Simulation summary

When a neutral Cl vacancy in InCdTiCl6 in P312 (27-atom cell, from the pure elements) is calculated with GGA-PBEsol, the defect formation energy is 2.88 eV.

We ran GGA-PBEsol on the (110) surface plane of Y4ScAg5 intermetallic in P4/mmm (9.9 Å film) and found that its surface energy is 1.13 J/m².

We ran WC on ordered Sn0.1Ge0.9 in Cm and found that its density of states within about 0.4 eV of the Fermi level is 0.042 states/eV per atom.

When the (11-20) surface of Sr2Ag2PBi in P3m1 (6.9 Å film) is calculated with N12, the ionization potential is 3.66 eV.

We ran r2SCAN meta-GGA on the (10-10) surface plane of manganese cobalt germanide MnCoGe in P63/mmc (7.0 Å film) and found that its density of states within about 0.2 eV of the Fermi level is 0.642 states/eV per atom, its spin polarisation near the Fermi level is -16.77 % and its largest spin moment on one atom is 3.679 μB.

We ran r2SCAN meta-GGA on the neutral strontium self-interstitial (Sr_i) in SrLaGa2 intermetallic in P-1 (32-atom cell) and found that its density of states within about 0.4 eV of the Fermi level is 0.619 states/eV per atom.

We ran GGA-PBEsol on the (110) surface of Ta3In in P4/mmm (9.6 Å film) and found that its work function is 4.85 eV.

When antimony incorporated on the phosphorus sublattice (SbP) (next to 3 Mo and 3 W) in tantalum tungsten molybdenum phosphide TaW2MoP4 in P3m1 (1 in 16) is calculated with HSE06 hybrid DFT, the substitution energy is 2.99 eV.

When an ordered Hg0.2Zn0.8Se0.2Te0.8(010) slab in Cm (8.6 Å film) is calculated with r2SCAN meta-GGA, the ionization potential is 5.50 eV.

We ran r2SCAN meta-GGA on ordered Sc0.2In0.2Ga0.2Al0.4N in C2221 and found that its energy of mixing from In2GaAl2N5 and Sc2GaAl2N5 in the I-4m2 structure is -8.882 meV/atom.

When a neutral nickel-site vacancy (VNi) in cobalt nickel tungsten phosphide CoNiW2P4 in P-3m1 (32-atom cell, from the pure elements) is calculated with SevenNet-l3i5 (machine-learned potential), the defect formation energy is 0.58 eV.

We ran HSE12 on the (100) surface plane of magnesium iridium germanide MgIrGe in P4/nmm (12.2 Å film) (remark: doubtful: it includes the strain energy of another functional's geometry) and found that its surface energy is 1.43 J/m².

We ran r2SCAN meta-GGA on a (100) surface slab of strontium manganese silicide SrMnSi (about 10 Å thick (on the ordered crystal's own axes), with Ca for the outermost Sr) and found that its density of states within about 0.2 eV of the Fermi level is 0.472 states/eV per atom, its spin polarisation near the Fermi level is -11.43 % and its largest spin moment on one atom is 2.932 μB.

When MgLi2SiSe2S2 in C2 is calculated with optB88-vdW, the energy of formation is -1.25 eV per atom.

When the hafnium tin sulfide HfSnS2 in R-3m is calculated with r2SCAN meta-GGA, the lattice constant a is 3.539 Å, the lattice constant c is 26.31 Å, the density is 6.305 g/cm³, the mean distance to the nearest neighbour is 2.624 Å and the shortest distance between two atoms is 2.541 Å.

We ran HSE06 hybrid DFT on the (010) surface plane of NiAgCu2Al6 intermetallic in Cm (4.1 Å film) and found that its calculated band gap is 0.00 eV.

When Ru2Si in Pnma is calculated with r²SCAN+D3(BJ), the energy of formation is -0.44 eV per atom.

When BaCaCdPAs in Cmc21 is calculated with GGA-PBEsol, the calculated band gap is 0.80 eV.

We ran PET-MAD-S 1.6 (machine-learned potential) on Li substituting for Pt in Pt2B in P63/mmc (1 in 16) and found that its substitution energy is -0.75 eV.

When ordered Sc0.625In0.375N in P2/m is calculated with r2SCAN meta-GGA, the lattice constant a is 6.411 Å, the lattice constant b is 3.237 Å and the lattice constant c is 9.133 Å.

When the (100) surface plane of LaPdZnGa2 intermetallic in I-4m2 (4.3 Å film) is calculated with HSE06 hybrid DFT, the density of states within about 0.2 eV of the Fermi level is 0.568 states/eV per atom.

When gold incorporated on the copper sublattice (AuCu) in stannite-type Cu2CdGeTe4 (1 in 8) is calculated with HSE06 hybrid DFT (remark: doubtful: it includes the strain energy of another functional's geometry), the substitution energy is 0.43 eV.

When the (111) surface plane of Rh3Ni intermetallic in Pm-3m (6.4 Å film) is calculated with DFT-LDA, the density of states within about 0.2 eV of the Fermi level is 1.900 states/eV per atom, the spin polarisation near the Fermi level is -9.16 % and the largest spin moment on one atom is 0.708 μB.

We ran GGA-PBEsol on hafnium incorporated on the lanthanum sublattice (HfLa) in La2Ir2Cu intermetallic in C2/m (1 in 12) (remark: doubtful: it relaxed to a cell whose proportions differ from the given one's by over 8%) and found that its density of states within about 0.4 eV of the Fermi level is 0.638 states/eV per atom.